First-principles data

crystal & symmetry & functional & calculated E$_{gap}$ [eV] \\
\hline
Ga3AlAs3Sb & R3m & N12 & 0.00 \\